DFT results

According to HSE06 on r²SCAN geometries, Ti-doped 3C-SiC (F-43m) with 6.25% of the C sites substituted (3.0×10²¹ cm⁻³) (ordered neutral dopants, r2SCAN lattice parameters of the pristine host, site symmetry 3m, spin-orbit coupling neglected) (remark: not checked against measurements; the valence band edge is ill-defined) has a band centre of the second-lowest Ti d impurity band in the conduction band above the VBM of 4.47 eV, a lower band edge of the next-to-lowest Ti d level inside the conduction band, above EV of 4.05 eV, a top of the second-lowest Ti d sub-band lying in the conduction band relative to the valence band maximum of 4.97 eV, an electron filling of the second-lowest Ti d-derived level in the conduction band of 0.0 % and a second-lowest Ti d conduction-band level weight on Ti of 42 %.